First-principles data

Q: What does DFT-PBEsol give for trigonal Hf<sub>4</sub>Si<sub>2</sub>CN (P-3m1)?
A: The elastic stiffness coefficient c<sub>33</sub> is 323.6 GPa, the elastic stiffness coefficient c<sub>44</sub> is 147.1 GPa, the VRH Poisson's ratio is 0.242, the longitudinal sound velocity v<sub>l</sub> (polycrystalline) is 5.468 km s⁻¹, the isotropic aggregate V<sub>S</sub> is 3.192 km s⁻¹ and the Debye temperature derived from elastic moduli is 429.0 K.

Q: What does DFT-PBEsol give for tetragonal ordered LaNiSn<sub>0.5</sub>Si<sub>0.5</sub>N (P4mm)?
A: The elastic stiffness coefficient c<sub>33</sub> is 235.5 GPa, the elastic stiffness coefficient c<sub>44</sub> is 70.90 GPa, the VRH Poisson's ratio is 0.316, the longitudinal sound velocity v<sub>l</sub> (polycrystalline) is 5.278 km s⁻¹, the isotropic aggregate V<sub>S</sub> is 2.739 km s⁻¹ and the Debye temperature derived from elastic moduli is 360.2 K.

Q: What does DFT-PBEsol give for hexagonal Ta<sub>6</sub>FeSb<sub>2</sub> (P-62m)?
A: The elastic stiffness coefficient c<sub>33</sub> is 269.4 GPa, the elastic stiffness coefficient c<sub>44</sub> is 74.30 GPa, the VRH Poisson's ratio is 0.335, the longitudinal sound velocity v<sub>l</sub> (polycrystalline) is 4.505 km s⁻¹, the isotropic aggregate V<sub>S</sub> is 2.242 km s⁻¹ and the Debye temperature derived from elastic moduli is 287.9 K.

Task: estimate the DFT-PBEsol result for Ba5Si (P4/mmm).
Answer: elastic stiffness coefficient c<sub>33</sub> 15.18 GPa, elastic stiffness coefficient c<sub>44</sub> 8.50 GPa, VRH Poisson's ratio 0.263, longitudinal sound velocity v<sub>l</sub> (polycrystalline) 2.237 km s⁻¹, isotropic aggregate V<sub>S</sub> 1.270 km s⁻¹ and Debye temperature derived from elastic moduli 115.8 K

Q: What does DFT (r2SCAN) give for rhombohedral Al<sub>2</sub>W<sub>5</sub> (R-3m)?
A: The elastic stiffness coefficient c<sub>33</sub> is 457.1 GPa, the elastic stiffness coefficient c<sub>44</sub> is 48.07 GPa, the VRH Poisson's ratio is 0.338, the longitudinal sound velocity v<sub>l</sub> (polycrystalline) is 4.728 km s⁻¹, the isotropic aggregate V<sub>S</sub> is 2.339 km s⁻¹ and the Debye temperature derived from elastic moduli is 313.0 K.

Task: estimate the hybrid DFT (HSE06) result for hexagonal RbLiWO<sub>4</sub> (P6<sub>3</sub>) (using the RbLiCrO<sub>4</sub> cell parameters).
Answer: elastic stiffness coefficient c<sub>33</sub> 80.10 GPa, elastic stiffness coefficient c<sub>44</sub> 2.84 GPa, VRH Poisson's ratio 0.434, longitudinal sound velocity v<sub>l</sub> (polycrystalline) 3.275 km s⁻¹, isotropic aggregate V<sub>S</sub> 1.115 km s⁻¹ and Debye temperature derived from elastic moduli 147.6 K

Task: estimate the DFT (r2SCAN) result for Ta2NbAl5 (I4/mmm).
Answer: elastic stiffness coefficient c<sub>33</sub> 206.3 GPa, elastic stiffness coefficient c<sub>44</sub> 112.9 GPa and VRH Poisson's ratio 0.281

Q: What does WC give for BaTiV2O8 (P-3m1)?
A: The elastic stiffness coefficient c<sub>33</sub> is 115.5 GPa, the elastic stiffness coefficient c<sub>44</sub> is 29.53 GPa, the VRH Poisson's ratio is 0.332, the longitudinal sound velocity v<sub>l</sub> (polycrystalline) is 5.818 km s⁻¹, the isotropic aggregate V<sub>S</sub> is 2.921 km s⁻¹ and the Debye temperature derived from elastic moduli is 392.8 K.

Task: estimate the DFT-PBEsol result for tetragonal BaRu<sub>2</sub>BiP (I4mm).
Answer: elastic stiffness coefficient c<sub>33</sub> 62.30 GPa, elastic stiffness coefficient c<sub>44</sub> 34.87 GPa, VRH Poisson's ratio 0.295, longitudinal sound velocity v<sub>l</sub> (polycrystalline) 3.679 km s⁻¹, isotropic aggregate V<sub>S</sub> 1.985 km s⁻¹ and Debye temperature derived from elastic moduli 234.2 K

Q: What does GFN1-xTB (tight binding) give for tetragonal Cu<sub>5</sub>FCl<sub>4</sub> (I4/mmm)?
A: The elastic stiffness coefficient c<sub>33</sub> is 137.2 GPa, the elastic stiffness coefficient c<sub>44</sub> is 1.85 GPa and the VRH Poisson's ratio is 0.448.

Q: What does hybrid DFT (HSE06) give for trigonal Mg<sub>2</sub>PbF<sub>6</sub> (P-31m)?
A: The elastic stiffness coefficient c<sub>33</sub> is 90.44 GPa, the elastic stiffness coefficient c<sub>44</sub> is 38.07 GPa, the VRH Poisson's ratio is 0.312, the longitudinal sound velocity v<sub>l</sub> (polycrystalline) is 4.868 km s⁻¹, the isotropic aggregate V<sub>S</sub> is 2.543 km s⁻¹ and the Debye temperature derived from elastic moduli is 350.6 K.

Q: What does DFT (r2SCAN) give for Sr2NiAg (P63/mmc) (on the lattice of Sr2NiCu)?
A: The elastic stiffness coefficient c<sub>33</sub> is 48.40 GPa, the elastic stiffness coefficient c<sub>44</sub> is 4.47 GPa, the VRH Poisson's ratio is 0.387, the longitudinal sound velocity v<sub>l</sub> (polycrystalline) is 3.318 km s⁻¹, the isotropic aggregate V<sub>S</sub> is 1.424 km s⁻¹ and the Debye temperature derived from elastic moduli is 154.2 K.

Q: What does DFT-PBEsol give for tetragonal Ta<sub>8</sub>Ru<sub>3</sub>Cu (P4/mmm)?
A: The elastic stiffness coefficient c<sub>33</sub> is 322.8 GPa, the elastic stiffness coefficient c<sub>44</sub> is 104.3 GPa and the VRH Poisson's ratio is 0.384.

Task: estimate the hybrid DFT (HSE06) result for tetragonal K<sub>2</sub>GaH<sub>5</sub> (P4/mmm).
Answer: elastic stiffness coefficient c<sub>33</sub> 59.66 GPa, elastic stiffness coefficient c<sub>44</sub> 14.57 GPa, VRH Poisson's ratio 0.219, longitudinal sound velocity v<sub>l</sub> (polycrystalline) 4.415 km s⁻¹, isotropic aggregate V<sub>S</sub> 2.647 km s⁻¹ and Debye temperature derived from elastic moduli 349.2 K

Task: estimate the r²SCAN+D3(BJ) result for hexagonal zirconium disulfide (P6<sub>3</sub>mc) (using the ZrSe<sub>2</sub> cell parameters).
Answer: elastic stiffness coefficient c<sub>33</sub> 5.78 GPa, elastic stiffness coefficient c<sub>44</sub> 3.71 GPa and VRH Poisson's ratio 0.137

Q: What does DFT (r2SCAN) give for tetragonal HfRuIn<sub>5</sub> (P4/mmm)?
A: The elastic stiffness coefficient c<sub>33</sub> is 143.2 GPa, the elastic stiffness coefficient c<sub>44</sub> is 39.15 GPa, the VRH Poisson's ratio is 0.333, the longitudinal sound velocity v<sub>l</sub> (polycrystalline) is 3.934 km s⁻¹, the isotropic aggregate V<sub>S</sub> is 1.969 km s⁻¹ and the Debye temperature derived from elastic moduli is 236.5 K.

Q: What does hybrid DFT (HSE06) give for tetragonal WTa<sub>5</sub>Ti<sub>2</sub> (P-4m2)?
A: The elastic stiffness coefficient c<sub>33</sub> is 259.0 GPa, the elastic stiffness coefficient c<sub>44</sub> is 59.34 GPa, the VRH Poisson's ratio is 0.374, the longitudinal sound velocity v<sub>l</sub> (polycrystalline) is 4.443 km s⁻¹, the isotropic aggregate V<sub>S</sub> is 1.994 km s⁻¹ and the Debye temperature derived from elastic moduli is 257.3 K.

Task: estimate the DFT (r2SCAN) result for hexagonal Lu<sub>2</sub>AsTe (P6<sub>3</sub>/mmc).
Answer: elastic stiffness coefficient c<sub>33</sub> 138.7 GPa, elastic stiffness coefficient c<sub>44</sub> 69.01 GPa, VRH Poisson's ratio 0.229, longitudinal sound velocity v<sub>l</sub> (polycrystalline) 4.037 km s⁻¹, isotropic aggregate V<sub>S</sub> 2.393 km s⁻¹ and Debye temperature derived from elastic moduli 269.7 K

Task: estimate the DFT-PBEsol result for trigonal K<sub>2</sub>NaTa<sub>3</sub>O<sub>9</sub> (P-3m1).
Answer: elastic stiffness coefficient c<sub>33</sub> 327.4 GPa, elastic stiffness coefficient c<sub>44</sub> 156.9 GPa, VRH Poisson's ratio 0.248, longitudinal sound velocity v<sub>l</sub> (polycrystalline) 7.306 km s⁻¹, isotropic aggregate V<sub>S</sub> 4.229 km s⁻¹ and Debye temperature derived from elastic moduli 601.0 K

Q: What does DFT-PBEsol give for hexagonal Hf<sub>6</sub>ZnBi<sub>2</sub> (P-62m)?
A: The elastic stiffness coefficient c<sub>33</sub> is 160.0 GPa, the elastic stiffness coefficient c<sub>44</sub> is 71.58 GPa, the VRH Poisson's ratio is 0.282, the longitudinal sound velocity v<sub>l</sub> (polycrystalline) is 3.829 km s⁻¹, the isotropic aggregate V<sub>S</sub> is 2.111 km s⁻¹ and the Debye temperature derived from elastic moduli is 252.5 K.

Q: What does DFT-PBEsol give for hexagonal Nb<sub>4</sub>Ag<sub>3</sub> (P6/mmm)?
A: The elastic stiffness coefficient c<sub>33</sub> is 304.9 GPa, the elastic stiffness coefficient c<sub>44</sub> is 53.98 GPa, the VRH Poisson's ratio is 0.334, the longitudinal sound velocity v<sub>l</sub> (polycrystalline) is 5.210 km s⁻¹, the isotropic aggregate V<sub>S</sub> is 2.603 km s⁻¹ and the Debye temperature derived from elastic moduli is 336.4 K.

Task: estimate the DFT (r2SCAN) result for tetragonal Hf<sub>4</sub>Ru<sub>3</sub>Zn (P4/mmm).
Answer: elastic stiffness coefficient c<sub>33</sub> 276.5 GPa, elastic stiffness coefficient c<sub>44</sub> 87.61 GPa, VRH Poisson's ratio 0.277, longitudinal sound velocity v<sub>l</sub> (polycrystalline) 4.829 km s⁻¹, isotropic aggregate V<sub>S</sub> 2.683 km s⁻¹ and Debye temperature derived from elastic moduli 345.6 K

Task: estimate the hybrid DFT (HSE06) result for YSc4InN6 (P3m1).
Answer: elastic stiffness coefficient c<sub>33</sub> 416.6 GPa, elastic stiffness coefficient c<sub>44</sub> 122.6 GPa, VRH Poisson's ratio 0.222, longitudinal sound velocity v<sub>l</sub> (polycrystalline) 8.493 km s⁻¹, isotropic aggregate V<sub>S</sub> 5.074 km s⁻¹ and Debye temperature derived from elastic moduli 729.8 K

Task: estimate the hybrid DFT (HSE06) result for Nb2Rh2InSb (I-42d).
Answer: elastic stiffness coefficient c<sub>33</sub> 265.9 GPa, elastic stiffness coefficient c<sub>44</sub> 73.78 GPa, VRH Poisson's ratio 0.319, longitudinal sound velocity v<sub>l</sub> (polycrystalline) 5.473 km s⁻¹, isotropic aggregate V<sub>S</sub> 2.821 km s⁻¹ and Debye temperature derived from elastic moduli 351.1 K